Simulation summary

AgCoF$_{5}$ [C2/c, monoclinic] | r2SCAN+U | lattice vibrational free energy at 50 K 48 meV atom⁻¹ | lattice vibrational free energy at 100 K 45 meV atom⁻¹ | lattice vibrational free energy at 200 K 31 meV atom⁻¹ | lattice vibrational free energy at 298 K 8 meV atom⁻¹ | lattice vibrational free energy at 600 K -103 meV atom⁻¹ | lattice vibrational free energy at 1000 K -307 meV atom⁻¹
Ag$_{2}$HgSiSe$_{2}$S$_{2}$ [Fmm2, orthorhombic] | DFT-r2SCAN | lattice vibrational free energy at 50 K 29 meV atom⁻¹ | lattice vibrational free energy at 100 K 22 meV atom⁻¹ | lattice vibrational free energy at 200 K -5 meV atom⁻¹ | lattice vibrational free energy at 298 K -42 meV atom⁻¹ | lattice vibrational free energy at 600 K -199 meV atom⁻¹ | lattice vibrational free energy at 1000 K -465 meV atom⁻¹